First-principles data

HfS2 (P-3m1) with 4.17% of the Hf sites occupied by Re (6.2×10²⁰ cm⁻³), periodically doped bulk layered solid, neutral dopants, cell held at the pristine r2SCAN+rVV10 size and shape, no spin-orbit interaction | r²SCAN on r²SCAN+rVV10 geometries (remark: not checked against measurements) | magnetic moment per dopant atom 3 μB | local magnetic moment of Re 2.12 μB | magnetic moment on the atoms neighboring Re 0.23 μB
heavily manganese-doped 4H-SiC (P6_3mc) with 1.56% silicon-site substitution (7.6×10²⁰ cm⁻³), neutral impurity under periodic boundary conditions, cubic-like (k) site surrounded by 4 C, site-symmetry group 3m, cell held at the undoped r2SCAN lattice, without spin-orbit coupling | HSE06 on r²SCAN geometries (remark: not checked against measurements; another form is close in energy, and other methods may prefer it) | magnetic moment per dopant atom 3 μB | local magnetic moment of Mn 3.32 μB | magnetic moment on the atoms neighboring Mn -0.39 μB
3C-SiC (F-43m) with O on 6.25% of the Si sites (3.0×10²¹ cm⁻³), periodic array of neutral dopants, at the undoped r2SCAN lattice, site symmetry mm2, no spin-orbit coupling | LAK on r²SCAN geometries (remark: not checked against measurements) | magnetic moment per dopant atom 2 μB | local magnetic moment of O 0.13 μB | magnetic moment on the atoms neighboring O 0.82 μB
GaN:Pb (P6₃mc) with [Pb] = 6.1×10²⁰ cm⁻³ (1.39% of Ga sites), periodic dopants in charge state q = 0, undoped lattice parameters from r2SCAN, w/o SOC | TASK on r²SCAN geometries (remark: not checked against measurements) | magnetic moment per dopant atom 1 μB | local magnetic moment of Pb 0.23 μB | magnetic moment on the atoms neighboring Pb 0.64 μB
HfS2 (P-3m1) with Ta on 11.1% of the Hf sites (1.7×10²¹ cm⁻³), bulk layered crystal, periodic array of neutral dopants, at the undoped r2SCAN+rVV10 lattice, no spin-orbit coupling | HSE06 on r²SCAN+rVV10 geometries (remark: not checked against measurements; unreliable, as the coarse k-mesh may polarize the carriers falsely; its carriers are neither clearly free nor bound) | magnetic moment per dopant atom 1 μB | local magnetic moment of Ta 0.41 μB | magnetic moment on the atoms neighboring Ta -0.01 μB
MgZnO2 (Pmc21) with Mo on 6.25% of the Zn sites (1.3×10²¹ cm⁻³), ordered alloy, periodic array of neutral dopants, at the undoped r2SCAN lattice, site symmetry 1, no spin-orbit coupling | LAK on r²SCAN geometries (remark: not checked against measurements; another form is close in energy, and other methods may prefer it; its carriers are neither clearly free nor bound) | magnetic moment per dopant atom 3.94 μB | local magnetic moment of Mo 2.79 μB | magnetic moment on the atoms neighboring Mo 0.32 μB
Si-doped AlP (F-43m, 3.8×10²⁰ cm⁻³, 1.56% of P sites substituted), ordered doping, neutral -43m-symmetry centers, lattice parameters constrained to undoped r2SCAN values, excluding spin-orbit coupling | TASK on r²SCAN geometries (remark: not checked against measurements; another form is close in energy, and other methods may prefer it; its carriers are neither clearly free nor bound) | magnetic moment per dopant atom 1 μB | local magnetic moment of Si 0.15 μB | magnetic moment on the atoms neighboring Si 0.07 μB
Zn2SnO4 (P4122) with 6.25% of the Sn atoms replaced by Mo (7.7×10²⁰ cm⁻³), periodic dopants in charge state q = 0, undoped lattice parameters from r2SCAN, w/o SOC | LAK on r²SCAN geometries (remark: not checked against measurements) | magnetic moment per dopant atom 2 μB | local magnetic moment of Mo 1.71 μB | magnetic moment on the atoms neighboring Mo 0.09 μB
AlN:Se (P6₃mc) with [Se] = 6.7×10²⁰ cm⁻³ (1.39% of N sites), periodic neutral dopants, r2SCAN lattice of the undoped material, dopant site symmetry m, SOC not included | TASK on r²SCAN geometries (remark: not checked against measurements) | magnetic moment per dopant atom 1 μB | local magnetic moment of Se 0.00 μB | magnetic moment on the atoms neighboring Se 0.14 μB
2H-MoSe2 (space group P63/mmc) doped with 2.0×10²¹ cm⁻³ fluorine occupying 6.25% of the selenium sites, bulk layered crystal, periodic neutral dopants, undoped r2SCAN+rVV10 lattice, site symmetry m, no SOC | r²SCAN on r²SCAN+rVV10 geometries (remark: not checked against measurements; another form is close in energy, and other methods may prefer it) | magnetic moment per dopant atom 1 μB | local magnetic moment of F 0.04 μB | magnetic moment on the atoms neighboring F 0.98 μB
bulk Ge (Fd-3m) containing Mn_Ge defects at a site fraction of 1.56% (6.8×10²⁰ cm⁻³), neutral dopants in a periodic supercell, undoped r2SCAN lattice parameters, without SOC, CBM taken at L | LAK on r²SCAN geometries (remark: not checked against measurements; its carriers are neither clearly free nor bound) | magnetic moment per dopant atom 3.02 μB | local magnetic moment of Mn 3.77 μB | magnetic moment on the atoms neighboring Mn -0.46 μB
Hf-doped InAs (F-43m, 5.6×10²⁰ cm⁻³, 3.12% of In sites substituted), ordered doping with neutral centers, lattice parameters constrained to undoped r2SCAN+rVV10 values, excluding spin-orbit coupling | TASK on r²SCAN geometries (remark: not checked against measurements; dopant states pin the Fermi level, so the carrier count is an estimate) | magnetic moment per dopant atom 0.63 μB | local magnetic moment of Hf 0.36 μB | magnetic moment on the atoms neighboring Hf -0.06 μB
InGaZnO4 (R3m) with Se on 11.1% of the Ga sites (1.4×10²¹ cm⁻³), crystal with Ga and Zn in separate layers, periodic array of neutral dopants, at the undoped r2SCAN lattice, site symmetry m, no spin-orbit coupling | HSE06 on r²SCAN geometries (remark: not checked against measurements; another form is close in energy, and other methods may prefer it) | magnetic moment per dopant atom 1 μB | local magnetic moment of Se 0.45 μB | magnetic moment on the atoms neighboring Se 0.26 μB
3C-SiC (F-43m) with Mn on 3.12% of the Si sites (1.5×10²¹ cm⁻³), periodic array of neutral dopants, at the undoped r2SCAN lattice, no spin-orbit coupling | TASK on r²SCAN geometries (remark: not checked against measurements) | magnetic moment per dopant atom 3 μB | local magnetic moment of Mn 3.25 μB | magnetic moment on the atoms neighboring Mn -0.42 μB
GaAlAs2 (P-4m2) doped with carbon to 3.4×10²⁰ cm⁻³ (3.12% of the aluminum sites), non-SOC calculation, ordered alloy host at its undoped r2SCAN lattice constants, periodic neutral impurity array | TASK on r²SCAN geometries (remark: not checked against measurements) | magnetic moment per dopant atom 0.81 μB | local magnetic moment of C 0.13 μB | magnetic moment on the atoms neighboring C 0.17 μB
heavily Zn-doped γ-InSe (R3m), [Zn] = 1.1×10²¹ cm⁻³ (6.25% of In sites), bulk van der Waals crystal, ordered neutral dopants on the site next to 3 Se and 1 In in the layer's lower half along z, lattice fixed at undoped-host r2SCAN+rVV10 values, 3m site, without spin-orbit coupling | TASK on r²SCAN+rVV10 geometries (remark: not checked against measurements; another form is close in energy, and other methods may prefer it) | magnetic moment per dopant atom 0.27 μB | local magnetic moment of Zn 0.01 μB | magnetic moment on the atoms neighboring Zn 0.08 μB